We ran HSE on rhombohedral AcBrClF (R3m) and found that its computed monolayer band gap is 6.10 eV.

We ran HSE on orthorhombic PuI2Cl (Immm) and found that its computed monolayer band gap is 2.77 eV.

We ran HSE on triclinic GdPSe3S (P-1) and found that its computed monolayer band gap is 2.68 eV.

We ran HSE on rhombohedral V2Mo2O11 (R-3m) and found that its computed monolayer band gap is 1.88 eV.

When CoMn3O8 (R-3m) is calculated with HSE, the computed monolayer band gap is 3.04 eV.

When FePdBr6 (C2/m) is calculated with HSE, the computed monolayer band gap is 1.01 eV.

We ran HSE on trigonal Cu3Mg(OH)6Cl2 (P-3m1) and found that its computed monolayer band gap is 3.53 eV.

We ran HSE on monoclinic ordered CdI0.5Br1.5 (C2/m) and found that its computed monolayer band gap is 3.85 eV.

We ran HSE on monoclinic NiCoP2S6 (C2) and found that its computed monolayer band gap is 2.96 eV.

We ran r²SCAN+rVV10 on hexagonal Rh2SbTe2 (P63/mmc) and found that its computed monolayer band gap is 0.00 eV.

When MnGeI4 (C2/m) is calculated with HSE, the computed monolayer band gap is 3.16 eV.

We ran HSE on tetragonal Ca2CuO2Br2 (I4/mmm) and found that its computed monolayer band gap is 3.03 eV.